Calculated properties

Al4BeS7 (C2) | DFT-r2SCAN | high-frequency dielectric constant ε∞ (r2SCAN) 4.62
Rb2Te2 (Pbam) | DFT-r2SCAN | high-frequency dielectric constant ε∞ (r2SCAN) 4.92
Be7SiN6 (P-4m2) | DFT-r2SCAN | high-frequency dielectric constant ε∞ (r2SCAN) 4.30
PbRbF3 (R3c) | DFT-r2SCAN | high-frequency dielectric constant ε∞ (r2SCAN) 2.64
InGeSiAs (Pmn2_1) | DFT-r2SCAN | high-frequency dielectric constant ε∞ (r2SCAN) 13.26
RbK3Ta4O12 (Im-3m) | DFT-r2SCAN | high-frequency dielectric constant ε∞ (r2SCAN) 4.88
GaCuSi2P4 (I-42m) | DFT-r2SCAN | high-frequency dielectric constant ε∞ (r2SCAN) 10.97
HfSe2O6 (R-3) | DFT-r2SCAN | high-frequency dielectric constant ε∞ (r2SCAN) 3.30
Cs4Te3S3 (P2_1/m) | DFT-r2SCAN | high-frequency dielectric constant ε∞ (r2SCAN) 4.93
KGeNbO5 (Pna21) | DFT-r2SCAN | high-frequency dielectric constant ε∞ (r2SCAN) 3.47
MoGa2O6 (P4_2/mnm) | DFT-r2SCAN | high-frequency dielectric constant ε∞ (r2SCAN) 5.99
GeSi3C4 (I-42m) | DFT-r2SCAN | high-frequency dielectric constant ε∞ (r2SCAN) 6.82